First-principles data

At the EAM (force field) level, the (100) surface of Ni4Cu3Al (space group I4/mmm) (9.0 Å film) shows an E_surf of 1.6 J/m2.

At the N12 level, the (010) surface of cotunnite-type manganese(II) fluoride (space group Pnma) (10.5 Å film) (remark: not the ground state; doubtful: it includes the strain energy of another functional's geometry) shows an E_surf of 0.1 J/m2.

At the DFT-PBEsol level, the (001) surface of Au4Cu4Sn (space group I4/m) (4.3 Å film) shows an E_surf of 1.1 J/m2.

According to r2SCAN+SOC, the (100) surface of BaIrPtGa2 (space group P4/nmm) (8.7 Å film) has an E_surf of 1.0 J/m2.

At the WC level, the (100) surface of Li4CuNCl2 (space group Immm) (9.0 Å film) (remark: doubtful: it includes the strain energy of another functional's geometry) shows an E_surf of 0.9 J/m2.

At the HISS level, the (110) surface of Ta2Ru3IrAl2 (space group P4mm) (4.3 Å film) (remark: doubtful: it includes the strain energy of another functional's geometry) shows an E_surf of 2.6 J/m2.

According to GAM, the (11-20) surface of TiNbAlN (space group P-6m2) (7.5 Å film) (remark: doubtful: it includes the strain energy of another functional's geometry) has an E_surf of 2.6 J/m2.

At the DFT-r2SCAN level, the (010) surface of Ta4Pd (space group Fmmm) (9.0 Å film) shows an E_surf of 2.4 J/m2.

At the PET-OMat-S (machine-learned potential) level, the (010) surface of InSb2Se (space group P-1) (20.9 Å film) shows an E_surf of 0.0 J/m2.

According to BEEF-vdW, the (110) surface of HfPd5In4 (space group P4/mmm) (7.0 Å film) (remark: doubtful: it includes the strain energy of another functional's geometry) has an E_surf of 0.9 J/m2.

At the DFT-r2SCAN level, the (11-20) surface of Sc4SnC2Se (space group P-6m2) (5.1 Å film) shows an E_surf of 1.6 J/m2.

At the rVV10 level, the (010) surface of aluminum oxide (space group P21/c) (18.0 Å film) (remark: doubtful: it includes the strain energy of another functional's geometry) shows an E_surf of 1.5 J/m2. When Al2O3 (phase not stated) is measured, the mean surface energy is 0.905 J/m² (polycrystal).